gas-phase reaction BH2I → BI + H2; r2SCAN-D4//PBE0-D3(BJ) (remark: the same calculation in ωB97M-V missed its lab check on main-group barriers; the program warned about an electronic state); ΔH‡(298 K), single step: 346.0 kJ mol⁻¹